Simulation summary

1. unsupported 8-cation-layer (110) slab cleaved from ferroelectric o-Hf0.5Zr0.5O2 (Pca21), polar axis c, Hf and Zr in alternate planes, with 1 H2O taken up on each face per 37 Å² cell: r2SCAN+rVV10 (remark: not checked against measurements) average bond length of 3-fold coordinated surface O 2.10 Å, ⟨q_Bader⟩ of surface O_3c -1.31 e, average M–OH bond length for surface OH coordinated to 1 cation 2.01 Å, average q_Bader of surface OH bound to 1 cation -0.69 e, average metal–OH bond length of surface μ_2-OH 2.20 Å, mean QTAIM charge of surface OH with 2 nearest-neighbour cations -0.70 e
2. a free-standing (111) film of 3 cation layers cut from polar orthorhombic (Pca21) ZrO2, polar axis c, with 4 H2O taken up on each face and 1 × (H⁺ taken off on the positive face and H⁺ added on the negative face) per 46 Å² cell: r2SCAN+rVV10 (remark: not checked against measurements) average bond length d_avg of O coordinated to 3 metal atoms at the surface with negative polarization charge 2.13 Å, average Bader charge of 3-fold cation-coordinated oxygen at the negatively polarized surface -1.32 e, average bond length d_avg of O coordinated to 4 metal atoms at the surface with negative polarization charge 2.19 Å, average Bader charge of 4-fold cation-coordinated oxygen at the negatively polarized surface -1.34 e, mean M–(μ_1-OH) distance on the P− side 2.18 Å, mean atoms-in-molecules (AIM) charge of OH linked to 1 cation on the negatively poled face -0.70 e
3. a free-standing (-111) film of 5 cation layers cut from monoclinic (P21/c) HfO2, with 2 × (O replaced by 2 F) on each face per 44 Å² cell: r2SCAN+rVV10 (remark: not checked against measurements) average bond length of 3-fold coordinated surface O 2.08 Å, ⟨q_Bader⟩ of surface O_3c -1.29 e, average bond length of 4-fold coordinated surface O 2.18 Å, ⟨q_Bader⟩ of surface O_4c -1.34 e